Simulation summary

Calculations on the ilmenite CdSnO3 (11-20) surface (thickness t = 5.5 Å) with DFT-PBE yield an IP of 6.60 eV.
Calculations on antimony incorporated on the silicon sublattice (site 2 of 2) in 4H-SiC (1-in-16 replacement) with DFT-PBE yield an a of 3.134 Å, a c-axis length of 10.23 Å, an average distance from the dopant site to its 4 nearest neighbors of 2.075 Å and a volumetric strain based on volume per atom of 2.929 %.
Calculations on a neutral Al-on-W antisite in NbWAlC [P63mc] (32-atom cell) with DFT-r2SCAN yield a mean radial displacement of the defect's first coordination shell (positive outward) of -0.017 Å and a greatest distance moved by any host atom of 0.034 Å.
With EAM (force field), we obtain for the TaW (100) surface [C2/m, no. 12] (thickness t = 11.2 Å) a surface energy γ of 2.66 J m⁻².
Calculations on BaSrLaRuO6 [R3, no. 146] with MACE-MPA-0 (machine-learned potential) yield a polycrystalline shear wave velocity of 2.599 km/s and a Debye characteristic temperature from elastic data of 347.3 K.
With DFT-PBEsol, we obtain for the InScN2 (010) surface [Cm, no. 8] (thickness t = 7.1 Å) an EA of 3.22 eV.
With DFT (LDA), we obtain for HgP4 [P21/c, no. 14] a calculated energy band gap of 0.55 eV.
With DFT-PBEsol, we obtain for Ge2Si3 [C2/m, no. 12] a shortest distance between non-H atoms of 2.345 Å.